First-principles data

According to RPBE//r2SCAN+rVV10, the reaction O-H* + Ti(OtBu)4 → O-Ti(OtBu)3* + tBuOH (first ligand exchange) on hydroxylated anatase TiO₂(001), OH_t density = 4.7 nm⁻² (t = terminal) (lateral cell area of 1.28 nm²) (remark: not checked against measurements) has a ΔE_rxn from the separated reactants to the separated products of 0.39 eV.
At the RPBE//rev-vdW-DF2 level, the surface reaction CH₃OH_ads → CH₂OH_ads + H_ads on Mo(321) with 9.0 × 10¹⁴ cm⁻² of preadsorbed CO (lateral cell area: 1.11 nm²) (remark: not checked against measurements; the layer rearranges into a higher form than its reference, and a lower one may exist; the layer has a lower arrangement that the search missed; the search may have missed a lower arrangement of the layer) shows a ΔE_rxn (species adsorbed separately) of 0.63 eV.
According to rev-vdW-DF2, the reaction Al(CH3CH(CH2)CH3)* → Al* + CH3CH(CH2)CH3* on Al-terminated D023-ZrAl3(110) (remark: this method puts whole depositions too far uphill) has a ΔE_rxn (species adsorbed separately) of 0.05 eV.
According to RPBE//rev-vdW-DF2, splitting of chemisorbed HCHO into adsorbed HCO and a hydrogen adatom on Al-terminated Ni₂Al₃(101̄1) (remark: not checked against measurements) has a ΔE_rxn (species adsorbed separately) of -0.06 eV.
At the RPBE//rev-vdW-DF2 level, the reaction Ni(CH2CHCH2)* → Ni* + CH2CHCH2* on Al-terminated NiAl(100) (remark: this method puts whole depositions too far uphill) shows a ΔE_rxn (species adsorbed separately) of -0.12 eV.
According to rev-vdW-DF2, the reaction Mo((CH3)3CN)(N(CH3)2)2* → Mo((CH3)3CN)(N(CH3)2)* + N(CH3)2* on Si-terminated Mo5Si3(110) (remark: this method puts whole depositions too far uphill; a ligand is bound by another atom than usual) has a ΔE_rxn (species adsorbed separately) of -1.32 eV.
At the r2SCAN+rVV10 level, the reaction N-AlEt2* + NH3 + NH3 → N-AlEt(NH2)* + C2H6 + NH3 (co-reactant's ligand exchange; following N-H* + AlEt3 → N-AlEt2* + C2H6; the grafted Al is bonded to one N and two NH2 of the surface) on β-Si₃N₄(0001) terminated with 6.0 NH₂ and 6.0 NH groups per nm² (lateral cell size 1.50 nm²) (remark: not checked against measurements) shows a ΔE_rxn (separated reactants → separated products) of -0.58 eV, an overall reaction energy at the most favourable site found (isolated reactants → isolated products) of -1.26 eV, an energy change on going from infinitely separated reactants to surface-bound products, before any desorb of -1.16 eV and a ΔE_des of both gas products of 0.58 eV.
According to optB88-vdW//rev-vdW-DF2, Mo–Cl bond cleavage in MoCl* on Si-terminated Mo₃Si(110) precovered to 5.9 O per nm² (lateral cell area: 1.35 nm²) (remark: this method puts whole depositions too far uphill; the layer rearranges into a higher form than its reference, and a lower one may exist) has a ΔE_rxn (species adsorbed separately) of 0.66 eV.
According to rev-vdW-DF2, the surface reaction HCHO_ads → CH₂_ads + O_ads on Ru(0001) with 9.8 × 10¹⁴ cm⁻² of preadsorbed CO (lateral cell area: 1.02 nm²) (remark: not checked against measurements) has a ΔE_rxn (species adsorbed separately) of -0.77 eV.
At the r2SCAN+rVV10 level, the etch step (*Si)2(*SiCl)SnCl + Cl2(g) → (*Si)2SnCl2 + *SiCl2 (Cl2 breaking the Sn-Si dimer bond; Sn in place of the reacting Si atom) on chlorine-passivated Si(100)-2×1 surface with one chlorine atom on each dimer atom (1.18 nm² slab model) (remark: not checked against measurements; other bonds change too; the product isn't quite the equation's) shows an E(product) − E(separated reactants) of -1.83 eV.
At the RPBE//rev-vdW-DF2 level, the reaction HCOOH* → HCOO* + H* on Ir(211) precovered with 1.6 hfac per nm² (1.82 nm² cell, hfac: hexafluoroacetylacetonate) (remark: not checked against measurements) shows a ΔE_rxn (species adsorbed separately) of -0.77 eV.
According to rev-vdW-DF2//r2SCAN+rVV10, the etch step (*AsH)(*F)GaF2 → the surface without it + GaF3(g) (GaF3 leaving; once the site has reacted with 3 HF) on bare GaAs(110) (1.35 nm² cell) (remark: not checked against measurements; it's only for a move to another site) has a reaction energy to the adsorbed products, before desorption of 0.02 eV.